Simulation summary

crystal  space group  case  theory  remark  result
tetragonal Pd2NiIn  P4/mmm, #123  in the unit cell of Pd2AuIn  MACE-MPA-0 (machine-learned potential)  -  bulk modulus K 77 GPa
1T-Sc2CCl2  P-3m1  -  DFT (LDA)  doubtful  harmonic mean of the directional hole effective masses 0.876 mₑ
tetragonal UFeAs2  P4/nmm, #129  -  PBEsol+SOC  doubtful  DOS within ~0.2 eV of E_F 1.465 states/eV per atom; maximum local spin moment 0.049 μB
trigonal SrCd5Bi4  P-3m1, #164  +1% uniaxial deformation along [11-20], cell otherwise fixed  vdW-DF  -  DOS within ~0.2 eV of E_F 0.273 states/eV per atom
Ga3Al2PSb4  R3m  -1.2% uniaxial strain along [11-20]  DFT (r2SCAN)  -  average volume per atom 27 Å3/atom
MnCu5Sb  P4/mmm  -  WC  -  DOS within ~0.2 eV of E_F 0.466 states/eV per atom; spin polarization near the Fermi level -24.76 %; maximum local spin moment 3.476 μB
cubic Mg3Pd3P4  P-43m, #215  -  MACE-MPA-0 (machine-learned potential)  -  bulk modulus K 87 GPa
monoclinic InBiSi2O7  C2, #5  -  hybrid DFT (HSE06)  -  calculated E_gap 4.6 eV
rhombohedral ScInS2  R3m, #160  -  SevenNet-l3i5 (machine-learned potential)  without LO-TO splitting  highest phonon wavenumber at q = 0 (without LO–TO splitting) 284 cm^-1
beta-PbO  Pbcm  -  revTPSS  -  average electron effective mass 0.32 mₑ
rhombohedral Sr2RhAl  R3m, #160  -  DFT (r2SCAN)  -  formation energy from the elements -0.5 eV per atom
trigonal Zn2Al3  P-3m1, #164  -  r2SCAN+D3(BJ)+SOC  -  average volume per atom 17 Å3/atom